r2SCAN gives the near-interface C_Si centre for SiO₂ on the polar faces of 4H-SiC, interface model 3 (5.1 Å inside the a-SiO₂ layer, measured from interface 1 with the Si-face (0001) of 4H-SiC, site bonded to 4 O atoms) (remark: one site in one model; shallow levels aren't counted) a stable charge across the gap of 4H-SiC of 0.00 e.